Calculated properties

Calculations on a (100) slab of Ge₂Ru₂Y in I4/mmm (6.3 Å film) with HSE yield a theoretical E_gap of 0.00 eV.